Simulation summary

* Li₂InRhF₈ [#18]: a learned potential, on slabs that it relaxed and DFT didn't weighted surface energy ⟨γ⟩ from the Wulff construction (slabs optimised with an ML potential, not with DFT) 0.73 J/m^2, Wulff area fraction of the main facet family from slabs relaxed with a machine-learning potential but not with DFT 27 %, Wulff shape flatness (MLIP-relaxed slabs, no DFT relaxation) 1.49, elongation of the equilibrium crystal shape from slabs relaxed with a machine-learned potential rather than DFT 1.19, sphericity Ψ of the Wulff construction from slabs optimized with a machine-learned interatomic potential and not with DFT 0.90
* MnTiO₄ [#83]: a learned potential, on slabs that it relaxed and DFT didn't weighted surface energy ⟨γ⟩ from the Wulff construction (slabs optimised with an ML potential, not with DFT) 0.75 J/m^2, Wulff area fraction of the main facet family from slabs relaxed with a machine-learning potential but not with DFT 74 %, Wulff shape flatness (MLIP-relaxed slabs, no DFT relaxation) 1, elongation of the equilibrium crystal shape from slabs relaxed with a machine-learned potential rather than DFT 2.08, sphericity Ψ of the Wulff construction from slabs optimized with a machine-learned interatomic potential and not with DFT 0.82